Calculated properties

Calculations on a Ni atom occupying a Ge lattice site ($\mathrm{Ni_{Ge}}$) in chalcopyrite magnesium germanium diphosphide (1 of 8 replaced) with PBEsol+DMFT yield a largest screened d-shell local moment in the paramagnetic phase of 0.156 μB and a maximum equal-time d-shell moment of 0.931 μB.
Calculations on a vanadium atom occupying an Ag lattice site in Ag$_2$CdSiS$_4$ (Pmn2$_1$) (1 of 8 replaced) with PBEsol+DMFT yield a largest screened d-shell local moment in the paramagnetic phase of 3.743 μB and a maximum equal-time d-shell moment of 3.810 μB.
With PBEsol+DMFT, we obtain for Pd$_6$InSb (P-6m2) a largest screened d-shell local moment in the paramagnetic phase of 0.018 μB, a maximum equal-time d-shell moment of 0.678 μB and a quasiparticle mass renormalisation of 1.036.
With PBEsol+DMFT, we obtain for Fe$_2$AlB$_2$ (P4/mbm) a largest screened d-shell local moment in the paramagnetic phase of 0.806 μB and a maximum equal-time d-shell moment of 1.797 μB.